Computed values

Crystal, Symmetry, System, Functional, Remark, Result
aqueous Si-F bond hydrolysis in the halogen-etched Si model cluster Si(SiH3)3-F, -, "no-adduct direct mechanism, +1 explicit H2O, neat water", ωB97M-V/SMD//B3LYP-D4, this method missed its lab check, gas-phase electronic term ΔE‡_gas of the Gibbs energy of activation at 25 °C 73.5 kJ mol⁻¹; implicit solvation term in ΔG‡ (25 °C) -20.1 kJ mol⁻¹; ZPE part of the Gibbs barrier (25 °C) 3.8 kJ mol⁻¹; thermal enthalpy term in the activation free energy at 25 °C -4.8 kJ mol⁻¹; entropic contribution (−TΔS‡) to the Gibbs free energy of activation at 25 °C 46.4 kJ mol⁻¹
amorphous InGaZnO4 surface model (OH coverage = 6.9 nm⁻²), -, "band of the In-O stretch of O bonded to Al, Ga and In (mixed with the bend of OH bonded to Al and In; one mode per cell) at the reacting site before the step O-H* + O-AlMe2* → (O)2AlMe* + CH4 (earlier: AlMe3 monomer binds at O-H and loses Me as CH4), 1.2 nm² supercell", rev-vdW-DF2, "such values missed their lab check in r2SCAN+rVV10; one small patch, and a learned potential made the glass; less sure, as it couples to atoms that were held", harmonic vibrational frequency 370 cm^-1
reaction Si3H8* → SiH3SiH2* + SiH3* on Co/Si-terminated CoSi(100) precovered with 3.2 Me-amd per nm², -, "1.56 nm² cell, Me-amd: N,N'-dimethylacetamidinate", RPBE//rev-vdW-DF2, "it may split as it lands; the layer has a lower arrangement that the search missed; the barrier may be far too high, as the path may not begin at the reactant's lowest pose; the barrier may be too low, as DFT didn't follow the whole path; the reactant is unbound in this method, so this means little", transition-state energy relative to the adsorbed reactant 3.33 eV
wurtzite aluminium nitride, P63mc, "Sr(Al), charge +2, spin 3/2, about Cs symmetry, nucleus: N with 4 Al at 1.87 to 1.89 Å, 2.78 Å from the atom with the most spin", r²SCAN on HSE06 geometries, the ground state is unsure; in a test radical the isotropic part was over 25% off the all-electron value, ¹⁴N isotropic hyperfine coupling constant 1.88 MHz; ¹⁴N dipolar HFCC A_dip (A∥ = A_iso + 2A_dip) 1.51 MHz